Simulation summary

SbO(AsO₄) (C2/c) was studied in r2SCAN+rVV10, where its net magnetic moment μ equals 0.00 μ_B/atom. Within r2SCAN+rVV10, LiTl₂InCl₆ (1 1 2) (I4/m) (against: GaAs) is found to have an ionization energy calculated with the slab's functional of 7.66 eV and an EA (slab functional) of 4.08 eV. Within HSE06, Na₂MgS₂ (P3m1) is found to have a theoretical minimum direct band gap of 3.29 eV. Al₃Sc with 3.7% Hf substituted for Sc was studied in PBE, where its antiphase boundary energy on the slip plane equals 510 mJ/m², its APB energy on the cross-slip plane equals 310 mJ/m², its relative lattice constant change Δa/a due to the solute equals -0.114 % and its energy change upon site exchange equals 3.28 eV. hBN with C on B(0,0) B(1,1) N(0,0) and Be on B(1,0) at (+3, +3)% strain was studied in ΔSCF with r2SCAN (spin-purified singlet), where its ZPL position equals 2.926 eV. Within BEEF-vdW, Gd3O4I (I-4m2) is found to have a heat of formation of -3.13 eV/atom. Within r²SCAN, Ce₂PON (P3m1) is found to have a mass density of 6.34 g/cm³, an energy relative to competing phases of 45 meV atom⁻¹ and an E_coh of 6.06 eV/atom. bulk Si + 1 As − 2 Si (config. 804703) was studied in our DFT code (PBEsol), where its energy relative to the starting structure equals -0.16 eV. Within r2SCAN+rVV10, TlAsO₂ (Cc) is found to have a theoretical E_gap of 2.20 eV. Within our DFT code (PBEsol), Ge: germanium with 1 B, 1 C and 1 H added, and 2 Ge removed, structure 39d36a is found to have an energy relative to the starting structure of -0.02 eV. Within r2SCAN+rVV10, CoRhO₂(OH)₂ (1 0 1) (Pm) (nonmagnetic calculation) (remark: may be polar) is found to have a surface energy of 1.84 J m⁻². InP:Ca ([Ca] = 1.5×10¹⁴ cm⁻³, ε = +0.6%) was studied in VASP (PBEsol) (remark: the next with an even envelope), where its ΔE to the next level equals 19.1 meV.